Calculated properties

* monoclinic HfO2, Lu–Li defect pair (Lu_Hf–Li_i), charge +1, spin 1/2, about C1 symmetry, nucleus: Lu with 7 O at 2.18 to 2.31 Å and 1 Li at 2.60 Å, part of the defect, 2.31 Å from the atom with the most spin: r²SCAN on HSE06 geometries spin density integrated over the atom's Voronoi cell 0.009 electrons
* ordered Hf0.5Zr0.5O2 (space group Pc), La–Ta defect pair (La_Hf–Ta_Hf), polar orthorhombic phase, Hf and Zr in alternate (001) planes, charge +1, spin 1/2, about C1 symmetry, nucleus: La with 8 O at 2.29 to 2.96 Å, part of the defect, 2.32 Å from the atom with the most spin: DD-PBE0 on HSE06 geometries (remark: a lower, rearranged state exists) spin density integrated over the atom's Voronoi cell 0.031 electrons
* 4H-SiC (space group P63mc), Be on Si's site next to Be on Si's site, 4H polytype, charge -1, spin 1/2, on the hexagonal site of Si and the hexagonal site of Si, about C1 symmetry, nucleus: Si with 4 C at 1.84 to 1.93 Å, 1.87 Å from the atom with the most spin: r²SCAN on HSE06 geometries spin density integrated over the atom's Voronoi cell 0.002 electrons
* diamond cubic Si, Au–Se defect pair (Au_Si–Se_Si), charge 0, spin 1/2, about Cs symmetry, nucleus: Au with 3 Si at 2.35 to 2.37 Å and 1 Se at 2.76 Å, part of the defect and with the most spin: r²SCAN on HSE06 geometries (remark: sensitive to the k-mesh) spin density integrated over the atom's Voronoi cell 0.190 electrons
* monoclinic ZrO2 (space group P21/c), Ta on Zr's site next to interstitial H, charge -1, spin 1/2, about C1 symmetry, nucleus: Zr with 7 O at 2.07 to 2.26 Å, 3.53 Å from the atom with the most spin: r²SCAN on HSE06 geometries spin density integrated over the atom's Voronoi cell 0.014 electrons
* A-La2O3, Fe replacing La (Fe_La), charge +2, spin 7/2, about Cs symmetry, nucleus: Fe with 4 O at 1.91 Å, part of the defect and with the most spin: DFT-HSE06 spin density integrated over the atom's Voronoi cell 4.194 electrons, Ns↑ − Ns↓ in the atom's PAW sphere 0.015 electrons, spin-up minus spin-down p occupation in the atom's PAW sphere 0.055 electrons, d-orbital spin population in the atom's PAW sphere 4.052 electrons
* corundum (Al2O3), Mg–Cu defect pair (Mg_Al–Cu_i), charge +1, spin 1/2, about C1 symmetry, nucleus: Cu with 6 O at 1.94 to 2.09 Å, 1 Mg at 2.20 Å and 1 Al at 2.26 Å, part of the defect and with the most spin: PBEsol on HSE06 geometries spin density integrated over the atom's Voronoi cell 0.568 electrons
* alpha-quartz SiO2 (space group P3221), Al on Si's site next to interstitial K, charge +1, spin 1/2, about C1 symmetry, nucleus: Si with 4 O at 1.60 to 1.63 Å, 3.47 Å from the atom with the most spin: DFT-HSE06 (remark: HSE06, which gave the structure, may spread the hole too far) spin density integrated over the atom's Voronoi cell -0.001 electrons, Ns↑ − Ns↓ in the atom's PAW sphere -0.002 electrons, spin-up minus spin-down p occupation in the atom's PAW sphere -0.003 electrons, d-orbital spin population in the atom's PAW sphere 0.001 electrons